DFT results

Task: estimate the r²SCAN result for In2Sc3Ga2N7 (I4mm, no. 107).
Answer: formation energy from the elements -0.92 eV/atom

Task: estimate the r²SCAN+D3(BJ) result for COS (R3m) (at 1.5 GPa).
Answer: V/N 18.1 Å3/atom

Task: estimate the r²SCAN+rVV10 result for NiO2 (P63mc).
Answer: computed E_g^dir 1.520 eV

Q: What does PET-OMat-S (machine-learned potential) give for PbGeAs2 (P-4m2)?
A: The V/N is 30.0 Å3/atom.

Q: What does optB86b-vdW give for SiTe2 (Pa-3) (-0.8% uniaxial strain along [111])?
A: The density of states within about 0.4 eV of the Fermi energy is 0.591 states/eV per atom.

Q: What does Stillinger-Weber (force field) give for Cd2Zn4S5Te (P3, no. 143)?
A: The V/N is 22.8 Å3/atom.

Task: estimate the SevenNet-l3i5 (machine-learned potential) result for MgTiBr6 (R-3, no. 148) (remark: without LO-TO splitting).
Answer: highest optical phonon frequency at Γ 251 cm^-1

Q: What does rev-vdW-DF2 give for NbW3S3Se5 (P3m1) (-1% biaxial strain in the (0001) plane)?
A: The V/N is 19.5 Å3/atom.

Q: What does GGA-PBEsol give for CrPd3 (I4/mmm, no. 139) (-0.8% biaxial strain in the (001) plane)?
A: The total magnetic moment per atom is 0.65 μB/atom.

Task: estimate the r²SCAN result for TaMoCo3Cu (R3m).
Answer: formation energy from the elements 0.00 eV/atom

Task: estimate the LAK result for Rb2CdGeSe4 (I-4).
Answer: conduction-band effective mass 0.32 m_0

Task: estimate the MACE-MPA-0 (machine-learned potential) result for Y2CoIr2Ni (C2/m, no. 12).
Answer: V/N 16.9 Å3/atom